Simulation summary

perovskite LuGaO3 (space group Pnma) by r2SCAN+rVV10 => calculated electronic band gap 4.77 eV
In2 Ir1 O6 (001) surface (space group Pnnm), 8.7 Å thick layer by TASK => calculated electronic band gap 0.00 eV
Ba1 Bi4 In1 (space group F-43m) by SCAN+rVV10 => mean density of states in a window of roughly ±0.4 eV centred on EF 0.441 states/eV per atom
Cd1 Cu2 Ge1 S1 Se3 (space group Cm) by HSE06 hybrid DFT => calculated Eg (direct) 1.072 eV